Computed values

DFT-PBE gives Ni a magnetic moment of 0.63 μB/atom. Experimentally, Ni (Fm-3m) has a saturation moment per atom of 0.6 μB (bulk).
HSEsol predicts that a neutral Sn vacancy in Sn2GeSiO8 in P2/m (48-atom cell) (remark: doubtful) has a total spin moment per cell of 4 Bohr magnetons.
DFT-PBE predicts that the (100) surface of MgSiO3 in C2/m (20.7 Å film) has an electron affinity of 3.19 eV.
PBE+D3(BJ) predicts that the neutral Cd_Al defect in ZnCdAl4O8 in F-43m, cubic (28-atom cell, from the pure elements) (remark: doubtful: it includes the strain energy of another functional's geometry) has a defect formation enthalpy ΔHf of 7.45 eV.
DFT-PBE predicts that the (11-20) facet of Cd5S3Se2 in R3m, rhombohedral (6.4 Å film) has a surface energy of 0.33 J m-2.
LAK predicts that the (110) facet of cubic BAs in F-43m, cubic (10.1 Å film) has an electron affinity of 4.59 eV.
DFT-r2SCAN predicts that NbWTi2O8 in Immm, orthorhombic (remark: doubtful: the average over energy may be far from the value at the Fermi level itself, and can even change the other way) has a density of electronic states g(E) within roughly 0.4 eV on either side of the Fermi level of 0.479 states/eV per atom.
DFT-PBE predicts that the neutral Na_i defect in cubic elpasolite Cs2NaYF6 (30-atom cell) has a maximum atomic displacement in the host lattice of 0.714 angstrom.
PBE+D3 gives Cs2SnGeBr4Cl2 in Pmmm an electron effective mass m* of 0.18 m₀.
DFT-r2SCAN predicts that Te substituting for As (next to 4 In) in In5AlP4As2 in P3m1 (1 in 8) has a cell length a of 4.190 angstrom, a unit-cell parameter c of 20.60 angstrom, an average of the 4 shortest interatomic distances from the doping site of 2.856 angstrom and a change in average atomic volume of 1.648 %.
r²SCAN+SOC gives the (111) facet of bcc In (6.6 Å film) an E_vac − EF of 4.03 eV. In the lab, In (I4/mmm) shows a work function of 4 eV.
LAK gives As substituting for Se in rock-salt MgSe in Fm-3m (1 in 27) a calculated largest spacing between adjacent energy levels near the Fermi level of 2.054 eV and a calculated HOMO-LUMO energy gap ΔEHL of 0.000 eV. Experiment gives undoped MgSe (zincblende, F-43m) a band gap of 4.0 eV.
DFT (LDA) gives the (100) facet of Zr3Si2 in P4/mbm, tetragonal (7.1 Å film) (remark: doubtful: it includes the strain energy of another functional's geometry) a surface energy of 2.51 J m-2.
DFT-PBE gives In3Al2As4Sb in R3m, rhombohedral (remark: without LO-TO splitting) an ω_max(Γ) of 338 cm⁻¹.
revPBE predicts that the (010) surface of Hf3TiN2 in Amm2 (3.7 Å film) has a density of electronic states g(E) within roughly 0.2 eV on either side of the Fermi level of 0.927 states/eV per atom.
DFT-HSE06 predicts that Sc2TaNbO8 in P1, triclinic has a calculated electronic band gap of 4.20 eV.
rVV10 gives Ru2GeSi in P4/mmm, tetragonal (remark: doubtful: it includes the strain energy of another functional's geometry) a formation energy per atom of -0.29 eV/atom.
HSE06@PBE gives a 2D form of CdTeMoO6 in P-421m, tetragonal (1 layer) an electron affinity of 4.32 eV.
PET-OMat-S (machine-learned potential) gives Rb2PbSnCl6 in P4/m, tetragonal an average volume per atom of 34.6 A^3/atom.
DFT-PBEsol gives the (001) facet of W2MoSi6 in Fmmm, orthorhombic (20.4 Å film) an E_vac − EF of 4.37 eV.
DFT-r2SCAN gives the Si_Sb defect in In3AlSb2As2 in C2, monoclinic (12.5% Si) a cell length a of 13.81 angstrom, a lattice parameter b of 6.202 angstrom, a unit-cell parameter c of 6.187 angstrom, an average of the 4 shortest interatomic distances from the doping site of 2.565 angstrom and a change in average atomic volume of -1.534 %.
DFT-r2SCAN predicts that the neutral V_Ge defect (site 1 of 2) in GeSi2N4 in Pm, monoclinic (28-atom cell) has a total spin moment per cell of 4 Bohr magnetons and a largest local spin magnetic moment μ_spin of 0.759 Bohr magnetons.
DFT (LDA) gives the (001) surface of beta-PtI2 in P21/c (13.4 Å film) a calculated electronic band gap of 0.58 eV.
optB88-vdW predicts that NaLiTaNbS6 in R3 has a formation energy per atom of -1.16 eV/atom.
DFT-PBEsol predicts that the W_Ta defect in TiTaAl6 in P4/mmm, tetragonal (1 in 4) has a density of electronic states g(E) within roughly 0.4 eV on either side of the Fermi level of 0.291 states/eV per atom.
DFT-PBE gives the (001) facet of MoSBr in F-43m, cubic (10.1 Å film) a surface energy of 0.25 J m-2.
DFT-PBEsol predicts that the (110) facet of Nb4CrN5 in I4/mmm, tetragonal (8.6 Å film) (remark: not the ground state) has a mean nearest-neighbour distance of 2.100 angstrom, a slab thickness between the outermost nuclei of 6.928 angstrom and a min. internuclear distance of 2.017 angstrom.
DFT-PBEsol predicts that PrSbTe in P4/nmm, tetragonal has a cell length a of 4.306 angstrom, a unit-cell parameter c of 9.157 angstrom, a crystallographic density Dx of 7.635 g/cm³, a mean nearest-neighbour distance of 3.120 angstrom and a min. internuclear distance of 3.045 angstrom.
PBE+D3(BJ) predicts that TiSn2S6 in C2/m, monoclinic has a cell length a of 13.14 angstrom, a lattice parameter b of 3.572 angstrom, a unit-cell parameter c of 8.374 angstrom, a crystallographic density Dx of 4.145 g/cm³, a mean nearest-neighbour distance of 2.500 angstrom and a conventional unit-cell parameter β of 103.1 degrees.
DFT-PBEsol gives galena (PbS) in Fm-3m a cell length a of 5.903 angstrom, a crystallographic density Dx of 7.727 g/cm³, a mean nearest-neighbour distance of 2.951 angstrom and a min. internuclear distance of 2.951 angstrom. Measurements on PbS (Fm-3m) find a = 5.936 Å (cubic, 299 K) and a density of 7500 kg/m³ (cubic, 299 K).
DFT-PBEsol predicts that a neutral Te vacancy (site 2 of 4) in SnGe4SeTe4 in Cm (30-atom cell, from the pure elements) (remark: doubtful: it includes the strain energy of another functional's geometry) has a defect formation enthalpy ΔHf of 2.87 eV.
DFT-PBE gives the (110) facet of zinc-blende CdSe in F-43m, cubic (6.6 Å film) a surface energy of 0.29 J m-2.